At the transition-state theory on rev-vdW-DF2//r²SCAN+rVV10 level, H2O adsorbed on a full inhibitor layer of ethanol (bound by EtOH + OH* → C2H5O* + H2O; 5.4 per nm²) on amorphous Al2O3 film surface with an areal OH density of 7.2/nm² (surface cell area 1.11 nm², p = 10 Pa) (remark: r2SCAN+rVV10 missed its lab check on layers' densities and losses; one patch of a glass that a learned potential made; the reference surface relaxed to a lower form; the slab has a lower form) shows a log10 of the equilibrium fractional coverage by the intact molecule, ignoring reactions (250 °C) of -5.1.